Calculated properties

Experiment gives MoSi2 (I4/mmm) a = 3.211, c = 7.825 Å (C11b).
Task: estimate the AM05 result for α-MoSi2 (I4/mmm).
Answer: lattice parameter a 3.182 Å and c 7.811 Å